DFT results

Formula; Symmetry; Method; Remark; Energy of mixing from LiGaSTe and LiGaSSe in the Cc structure [meV/atom]
Li2Ga2S2TeSe; P1; vdW-DF3-opt2; doubtful: it includes the strain energy of another functional's geometry; 4.481